Calculated properties

| Formula | Space group | Case | Theory | Remark | Result |
|---|---|---|---|---|---|
| monoclinic ZrO2 | P21/c | N on O's site next to Sr on Zr's site | r2SCAN | - | E_bind (> 0 is attractive) for N_O⁴⁺ + Sr_Zr⁻ ⇌ (N_O-Sr_Zr)³⁺ 2.60 eV; E_bind (> 0 is attractive) for N_O⁴⁺ + Sr_Zr²⁻ ⇌ (N_O-Sr_Zr)²⁺ 2.42 eV; E_bind (> 0 is attractive) for N_O⁺ + Sr_Zr²⁻ ⇌ (N_O-Sr_Zr)⁻ 1.01 eV; E_bind (> 0 is attractive) for N_O⁻ + Sr_Zr²⁻ ⇌ (N_O-Sr_Zr)³⁻ -0.67 eV |
| Sc₃MnCu₂ | P4/mmm, no. 123 | - | r2SCAN + SOC | - | orbital magnetic moment of manganese with spins along the a axis 0.007 μB; orbital contribution to the Mn magnetic moment with spins oriented along the c axis 0.009 μB |
| Sc₂GeO₅ | C2/c, no. 15 | positive charge carriers (holes) | r2SCAN + SOC | - | Seebeck coefficient at 600 K and a carrier concentration of 1e+21 cm⁻³ 125 uV/K |
| CuCr3O8 | C2/m | - | r2SCAN+U shifted to the HSE06 gap | - | RI (long-wavelength limit) 3.10; ε_inf 9.73; real part of the complex refractive index at 589 nm 2.50; long-wavelength birefringence 0.867; birefringence at a wavelength of 589 nm 0.304; lowest photon energy with direct absorption coefficient α_dir ≥ 1 μm⁻¹ 0.99 eV |
| Ba3NdRu2O9 | P63/mmc | neutral Ru vacancy, Ru-rich | r2SCAN | ends as another defect, in which one Nd atom has moved into the empty site | change in net magnetisation with 4f moments omitted 2 μB |
| Mn2GaAl | P4/mmm | - | r2SCAN + SOC | - | magnetocrystalline anisotropy coefficient -0.37 MJ/m³; magnetocrystalline anisotropy energy -0.065 meV per magnetic atom |
| V₅Zn₂ | I4/mmm, no. 139 | - | r2SCAN + SOC | - | magnetocrystalline anisotropy coefficient 0.036 MJ/m³; magnetocrystalline anisotropy energy 0.0074 meV per magnetic atom |
| HgCdSe₂ | P3m1, no. 156 | positive charge carriers (holes) | HSE06 + SOC | - | maximum PF/τ at 600 K with a Seebeck coefficient of at least 100 μV/K in magnitude 15 ×10¹⁰ W/(m K² s) |
| tetradymite-type Sb2Te2Se | R-3m | - | r2SCAN + SOC | The undoped crystal's own electrons and holes change the coefficient by 10 μV/K or more up to 10¹⁸ per cm³ at 300 K, up to 10¹⁹ at 600 K and up to 10²⁰ at 900 K, and the second set's often at heavier doping and lower temperature too. Those values hang on the gap, and on giving electrons and holes the same relaxation time. r2SCAN usually makes a gap too narrow. HSE06 gives these bands a gap of 0.03 eV | thermopower of the undoped material at room temperature assuming DOS-proportional scattering -12 uV/K; thermopower of the undoped material at 600 K assuming DOS-proportional scattering -20 uV/K |
| enargite-type copper selenophosphate | - | Cr incorporated on the Cu sublattice (Cr_Cu), 2a site at (0, 0.15, 0) | DD-RSH-CAM | - | (+/0) defect level above the top of the valence band 0.67 eV; (+/0) defect level below the bottom of the conduction band 0.60 eV |
| V4Rh5Pt4 | I4/m | - | r2SCAN | - | TCW 169 K |
| BiSb₃O₉ | P2₁/m, no. 11 | W incorporated on the Sb sublattice (W_Sb), 2a site at (0, 0, 0) | r2SCAN with HSE06 band edges | further charges may be stable | (+/0) defect level above the top of the valence band 3.12 eV; (+/0) defect level below the bottom of the conduction band 0.56 eV |